* SrNi2Ga2 in Fddd, (001) surface, 9.4 Å film: DFT-HSE06 calculated band gap E_g 0.00 eV
* IrSnS4 in #10, 2D slab, 1 layer: HSE06+D3(BJ) (remark: doubtful: the cells may differ in a second way, such as a distortion that only some of them made, so their differences needn't come from the stated change) calculated band gap E_g 0.00 eV
* HfAuCuIn, (110) thin film, about 9 Å thick, with Zn for the outermost Cu: DFT-r2SCAN calculated band gap E_g 0.00 eV
* La3PSe2 in #12, (010) slab, 12.7 Å film: HSE12s calculated band gap E_g 0.00 eV
* Bi5SbTe9 in Cm: PBE0 calculated band gap E_g 1.24 eV
* Ni5AsTeSe in Cmcm: r2SCAN+D3(BJ) calculated band gap E_g 0.00 eV
* La5GaSe4 in #87, (100) slab, 19.2 Å film: HISS calculated band gap E_g 0.00 eV
* UBi2O6 in #164, (11-20) slab, 3.9 Å film: PBEsol+U calculated band gap E_g 2.73 eV
* Mn3Re3Cd2Ge4 in Cmmm: PBEsol+SOC calculated band gap E_g 0.00 eV
* ScNbCo2Sb2 in #31, (100) slab, 10.5 Å film: DFT-r2SCAN calculated band gap E_g 0.15 eV
* Pt3Pd in #194, (10-10) slab, 9.4 Å film: DFT-HSE06 calculated band gap E_g 0.00 eV
* LiBaP in #194, (11-20) slab, 11.2 Å film: DFT-HSE06 calculated band gap E_g 1.31 eV
* In3AlN4 in R-3m, (11-20) surface, 4.8 Å film: DFT-HSE06 calculated band gap E_g 0.00 eV
* Sc4PdAg3 in #123: DFT-HSE06 calculated band gap E_g 0.00 eV
* Rb2NiBr4Cl2 in #139, (101) slab, 5.8 Å film: DFT-HSE06 calculated band gap E_g 1.34 eV
* Cd4SnS5 in I4/mmm, (110) surface, 10.9 Å film: r2SCAN+SOC calculated band gap E_g 0.35 eV
* Ca2Ni2Zn in Immm, (100) surface, 8.2 Å film: DFT-r2SCAN calculated band gap E_g 0.00 eV
* Fr3KBr3Cl in Amm2: DFT-HSE06 calculated band gap E_g 4.99 eV
* Sc3Cu3SiGe2 in #189, (10-10) slab, 5.6 Å film: DFT-HSE06 calculated band gap E_g 0.00 eV
* Ta5Nb3 in P4/mmm: DFT-HSE06 calculated band gap E_g 0.00 eV
* Fe4Pt4Ni in #139, (100) slab, 8.1 Å film: DFT-PBEsol calculated band gap E_g 0.00 eV
* Ti3Cu2 in #139, (110) slab, 8.7 Å film: HSEsol calculated band gap E_g 0.00 eV
* PdGa3 in Cmcm: MS1 calculated band gap E_g 0.00 eV
* ordered Ga0.4Al0.1In0.5P0.4Sb0.6 in #8: DFT-PBEsol calculated band gap E_g 0.00 eV
* ScInGaCrO6 in #146: B3PW91 calculated band gap E_g 4.06 eV
* Sc5C in #166, (11-20) slab, 9.8 Å film: DFT-HSE06 calculated band gap E_g 0.00 eV
* PdNiCu2 in #166, (10-10) slab, 6.0 Å film: DFT-PBEsol calculated band gap E_g 0.00 eV
* Zr5CN4 in Immm, (010) surface, 6.9 Å film: DFT-r2SCAN calculated band gap E_g 0.00 eV
* Nb4N5 in #87, (100) slab, 10.2 Å film: DFT-HSE06 calculated band gap E_g 0.00 eV
* Ca5Zn4Ge, (110) thin film, about 10 Å thick (on the ordered crystal's own axes), with Sr for the outermost Ca: rev-vdW-DF2 calculated band gap E_g 0.00 eV
* Mg3Hf2TaN6 in #12: DFT-r2SCAN calculated band gap E_g 0.00 eV
* Sn2PtS5Se in Cm: MS-B86bl calculated band gap E_g 1.40 eV